Calculated properties

amorphous In-Ga-Zn oxide (In:Ga:Zn = 1:3:2), In atom (bonded to 6 O; 3.51 Å from the defect) at an O vacancy (charge 0; the missing O was bonded to 1 In and 2 Ga; nearest metals Ga at 1.5 Å, Ga at 1.6 Å, In at 2.7 Å, Zn at 3.3 Å and In at 3.5 Å) by r2SCAN (remark: not checked against measurements; a learned potential made the glass; with the core hole its sign may differ) → initial-state In 1s binding-energy shift (relative to its element's mean in the defect-free film) -0.06 eV, initial-state In 1s binding-energy shift (relative to the same atom without the defect) 0.00 eV
amorphous In-Ga-Zn-O (In:Ga:Zn = 1:1:2), Ga atom (bonded to 4 O; 2.53 Å from the defect) at interstitial H (charge -1; as H on metal; nearest metals Zn at 1.7 Å, Zn at 1.7 Å, Ga at 2.5 Å, Zn at 3.0 Å and Ga at 3.2 Å) by r2SCAN (remark: such values missed their lab check; a learned potential made the glass; usually not the lowest form at this charge) → quadrupole coupling C_Q of ⁷¹Ga -25.3 MHz, field-gradient asymmetry η 0.62
zinc-blende gallium monoarsenide, interstitial W atom by DD-RSH-CAM (remark: a lower state may be missing; this method missed its lab check on levels) → zero phonon line (hole capture at charge 0) 0.91 eV, relaxation energy (hole capture at charge 0) 0.18 eV, mean phonon energy (hole capture at charge 0) 24 meV, lower bound on the Huang Rhys factor (hole capture at charge 0) 7.5, classical barrier to nonradiative capture (hole capture at charge 0) 0.76 eV, emission peak if radiative (hole capture at charge 0) 0.73 eV
gaseous AlMe2(OiPr), name: isopropoxodimethylaluminium (DMAI) by B2GP-PLYP-D3(BJ)//ωB97X-D3(BJ) (remark: not checked against measurements) → vertical ionization energy 9.67 eV, adiabatic ionization energy 8.89 eV
non-crystalline Ta₂O₅ with 4.7 surface OH groups per square nanometer, reaction MoCl5 → MoCl4* + Cl* at a full inhibitor layer of ethanol (bound by EtOH + OH* → C2H5O* + H2O; 4.7 per nm²), less one molecule per cell,, 1.27 nm² cell, gas at 10 Pa by transition-state theory on HSE06-D3(BJ)//r²SCAN+rVV10 (remark: not checked against measurements; from a constrained structure, not a true saddle; one patch of a glass that a learned potential made; other bonds change too; the product can fall back, so it assumes a further step that takes 1 s; the slab has a lower form; with estimated vibrations) → log10 of the net rate per site in s⁻¹, ignoring competing reactions (250 °C) -10.8, log10 of the net rate per site in s⁻¹, ignoring competing reactions (400 °C) -11.3, log10 of the net rate per site in s⁻¹, ignoring competing reactions (550 °C) -11.6
clean Mo(110) surface, surface Mo atom (bonded to 10 Mo, and to 2 C and N of the adsorbate; 0.1 Å below the adsorbate-free surface's top heavy atom) beside intact adsorbed benzotriazole, coverage 0.89 per nm² by RPBE ΔSCF on r²SCAN+rVV10 geometries (remark: its lab check passed, but had no case like this) → core-level Mo 3d5/2 binding energy (from the Fermi level, calibrated to one measured line) 227.74 eV, core-level Mo 3d5/2 binding-energy shift (relative to the substrate's own line) -0.16 eV
zincite (zinc monoxide), vanadium at the Zn position, charge +3, no free-carrier scattering, 1e20 defects/cm³ by r²SCAN + T-matrix and Boltzmann transport (remark: this method missed its lab check on dopants that give free carriers; the defect's scattering is probably a little low) → mean phonon-defect scattering rate (1.5 THz) 4.7 ns⁻¹, mean phonon-defect scattering rate (2 THz) 22 ns⁻¹, mean phonon-defect scattering rate (3 THz) 130 ns⁻¹, mean phonon-defect scattering rate (4 THz) 110 ns⁻¹
hydroxylated monoclinic HfO2(-111), with 2.3 terminal OH and 2.3 bridging OH per nm², Hf atom (in HHfI2O; bonded to O and 2 I, and to 3 O of the surface) of the adsorbed product of the step O-HfI3* + H2O → O-HfI2(OH)* + HI (earlier: HfI4 binds at O-H and loses I as HI), coverage 0.76 per nm² by r²SCAN ΔSCF on r²SCAN+rVV10 geometries (remark: its lab check passed, but had no case like this; its calibration, in a metal, may not carry over; the product may have lower forms; less sure for a transition metal in a compound) → core-level Hf 4f7/2 binding energy (from the vacuum level of the adsorbate-free surface, calibrated to one measured line) 21.86 eV
gaseous iPrOH, name: isopropanol by r²SCAN-D4//ωB97X-D3(BJ) → adiabatic ionization energy 9.56 eV
H₃O⁺-mediated Ge–O bond hydrolysis in GeCl(OH)₂–OGeH₃ (GeO₂ cluster model) in aqueous solution, 3 further explicit waters, etchant at 1 mol/L, associative path by LC-ωPBE-D3(BJ)/SMD//B3LYP-D4 (remark: this method missed its lab check; the change with temperature is unreliable) → log10 of the Eyring rate per bond in s⁻¹ (80 °C, 1 mol/L of etchant) 2.5, log10 of the Eyring rate per bond in s⁻¹ (160 °C, 1 mol/L of etchant) 2.5
bare Ru(0001), reaction Ru(tmm)(CO)3 → C7H5O3Ru* + H* (by C-H scission; Ru(tmm)(CO)3 = tricarbonyl(trimethylenemethane)ruthenium) at a full inhibitor layer of thiophene (bound by thiophene → C4H4S*; 2.5 per nm²), less one molecule per cell,, 1.57 nm² cell by r²SCAN+rVV10 (remark: not checked against measurements) → reaction energy (from the separated reactants to the adsorbed products) -2.26 eV
the gas-phase ion-pair formation e⁻ + PdH → Pd⁺ + H⁻ + e⁻ by PBE0-D3(BJ)//ωB97X-D3(BJ) (remark: not checked against measurements; includes a large, rough spin-orbit shift) → thermochemical threshold energy at 0 K 10.00 eV
the aqueous cleavage of the B-N bond of B(NH2)(OH)-NHB(NH2)2 (a cluster model of boron nitride) by HF with H3O⁺, 3 further explicit waters, etchant at 1 mol/L, its parts already together, associative path by PBE0-D3(BJ)/SMD//B3LYP-D4 (remark: this method missed its lab check; probably overstates the barrier, as another protonated group would leave first; rough, as its top isn't a saddle) → Gibbs energy barrier at 25 °C (largest rise from the reactants or any minimum reached first) 68.1 kJ/mol, log10 of the Eyring rate per bond in s⁻¹ (25 °C, 1 mol/L of preassociated etchant) 0.9
tetragonal (P42/nmc) HfO₂ co-doped with 3.12 at.% Ca and 6.25 at.% Nb (cation basis), stress-free, one quasi-random Hf29Nb2CaO64 cell by PBEsol (remark: not checked against measurements; the tetragonal cell is distorted, and is tetragonal only on average) → shortest edge of the pseudocubic cell 5.070 Å, middle edge of the pseudocubic cell 5.078 Å, longest edge of the pseudocubic cell 5.134 Å
otherwise Cl-terminated Si(001)-(2×1), reaction C2H2(g) → C2H2* (addition to dangling bonds; one C atom bonds to each site) at the two atoms of one dimer (bare Ge and bare Ge), 2.36 nm² cell by transition-state theory on ωB97M-V//r²SCAN+rVV10 with a CCSD(T) cluster correction (remark: r2SCAN+rVV10 missed its lab check on barriers) → log10 of the rate of crossing the barrier in s⁻¹ (from the gas at 1 Torr, per free site, 400 °C) 4.7, log10 of the rate of crossing the barrier in s⁻¹ (from the gas at 1 Torr, per free site, 600 °C) 4.3, log10 of the rate of crossing the barrier in s⁻¹ (from the gas at 1 Torr, per free site, 800 °C) 4.0, log10 of the rate of crossing the barrier in s⁻¹ (from the gas at 1 Torr, per free site, 1000 °C) 3.9, log10 of the rate constant of crossing the barrier in s⁻¹ (from the adsorbed state, 400 °C) 9.6, log10 of the rate constant of crossing the barrier in s⁻¹ (from the adsorbed state, 600 °C) 10.2
the reaction SiH2Br* → SiHBr* + H* on W(110) by harmonic transition-state theory on rev-vdW-DF2 (remark: this method missed its lab check on barriers) → log10 of the backward rate constant in s⁻¹ (300 °C, per site at unit coverages) 8.9
uncharged aqueous species [As(C₃H₃O₄)(OH)₂], trigonal pyramidal, singlet, ligand bound by 1 carboxyl O, protonated at carboxyl O; ligand, in any protonation state: malonate by B3LYP-D4/C-PCM with no outer waters → highest harmonic wavenumber 3748 cm-1
rutile (titanium(IV) oxide), complex of an O vacancy and an interstitial H atom, charge +1, C2v symmetry by r2SCAN (remark: the perfect host has unstable modes in r2SCAN; the H fills the vacancy) → mean distance from H to 3 Ti neighbours (for the defect's H, 78-site cell, one k-point) 2.100 Å, net spin moment 0 μB
gaseous Sc(vinyl)3 by PBE0-D3(BJ) → dipole moment 0.56 D, HOMO energy -6.95 eV, computed HOMO-LUMO gap 5.79 eV, zero-point energy 318.3 kJ/mol, standard entropy at 298 K 417 J/(mol K), harmonic wavenumber of the strongest infrared band 575 cm-1
amorphous oxide of Ga and Zn in the atomic ratio 1:1, O vacancy holding one H (charge 0; as H on metal; the missing O was bonded to 1 Ga and 2 Zn; nearest metals Zn at 1.5 Å, Zn at 2.1 Å, Ga at 2.7 Å, Ga at 3.0 Å and Ga at 3.4 Å) by HSE06 on r²SCAN geometries (remark: not checked against measurements; a learned potential made the glass; this form is never the stable one in HSE06) → standard deviation of the whole ESR pattern from In, Ga and H hyperfine splittings 70.5 mT, standard deviation of the whole ESR pattern from In, Ga and H hyperfine splittings (without the nucleus that adds most) 2.8 mT, participation ratio of the spin (as a share of a cell of about 160 atoms) 0.037
polar orthorhombic (Pca21) ZrO2 with Ba on 3.12% of the cation sites and compensating vacancies on 1.56% of the O sites, (111) film at +2% biaxial strain, one quasi-random Zr31BaO63 cell, single domain, axis 1 the long one and 3 along the polarization as counted from fluorite by r2SCAN (remark: not checked against measurements) → elastic constant C44 74 GPa, elastic constant C55 54 GPa, elastic constant C66 88 GPa
O vacancy in a-In₂O₃, mean over samples by DD-PBE0 (remark: a learned potential made the glass; not checked against measurements) → long-range migration barrier from the deepest site (charge +2) 1.15 eV
HI/CoSi₂(111), clean surface, Si-Co-Si trilayer termination, coverage 0.91 per nm², intact by r²SCAN+rVV10 (remark: at best metastable, as a reacted form is lower in r2SCAN+rVV10) → deformation energy of the surface 0.29 eV, deformation energy of the adsorbate 0.02 eV, interaction energy of the deformed adsorbate and surface -0.76 eV, nonlocal dispersion term of the adsorption energy -0.25 eV, zero-point energy change on adsorption 0.04 eV, highest harmonic wavenumber of the adsorbate 1997 cm-1
reaction Ti(N(CH3)2)4* → Ti(N(CH3)2)3* + N(CH3)2* on Si-terminated C54-TiSi2(111) precovered with 17.6 Ti per nm², 1.82 nm² cell by r²SCAN+rVV10//rev-vdW-DF2 (remark: the same calculation in rev-vdW-DF2 missed its lab check on clean surfaces' barriers; the barrier may be too high, as the path starts above the reactants' lowest state; the program warned about an electronic state) → energy of the transition state relative to the gas-phase reactant -3.29 eV